HSE06 (relaxed in HSE06) + transition-state theory with r2SCAN prefactors gives H interstitial in amorphous In-W-O (In:W = 5:1) (165-atom sample no. 5) (remark: a learned potential made the glass; the activation energy is too high, to judge by measurements on In-Ga-Zn oxides) a log10 D (cm²/s) at 100 °C, q = +1 of -15.1, a log10 D (cm²/s) at 200 °C, q = +1 of -12.3, a log10 D (cm²/s) at 300 °C, q = +1 of -10.4 and a log10 D (cm²/s) at 400 °C, q = +1 of -9.1.